Calculations on TaHf2Cs2F15 (space group P4/m) with r²SCAN (remark: without LO-TO splitting) yield a highest zone-center phonon of 705 cm-1.
Calculations on NbAgSiO5 (space group Cc) with r²SCAN yield a magnetic moment of 0.0 μB/atom.
With r²SCAN, we obtain for Tc3Ta2Zr (space group P-3m1) a volume of 16 Å³/atom.
Calculations on RbI2 (space group P-1) with r²SCAN yield an electron effective mass of 0.27 m_e.